* W₃MoO₁₂ in P4/mmm, uniaxial strain ∥ [100]: -3%, transverse dimensions constant: DFT-PBEsol strain energy 27.67 meV atom⁻¹, uniaxial stress (+ tensile, − compressive) -22.12 GPa
* PbPt₃S₄ in Pmmm: DFT-PBE electronic DOS in a window of about ±0.2 eV centered on the Fermi energy 0.402 states/eV per atom